Computed values

We ran r²SCAN on SrY2P (R-3m) and found that its phonon-limited basal-plane resistivity at 300 K is 57.49 μΩ·cm, its phonon contribution to the c-axis resistivity at 300 K is 207.2 μΩ·cm, its electron-phonon interaction constant lambda is 0.389 and its electron MFP at 300 K is 3.639 nm.
We ran r²SCAN on TaNi3 (Fmmm) and found that its a is 5.088 angstrom, its b-axis lattice constant is 5.093 angstrom, its cell length c is 7.412 angstrom, its D_calc is 12.35 g cm⁻³, its average nearest-neighbor distance ⟨dNN⟩ is 2.544 angstrom and its mean interatomic distance between tantalum and its 12 nearest neighbouring atoms is 2.571 angstrom.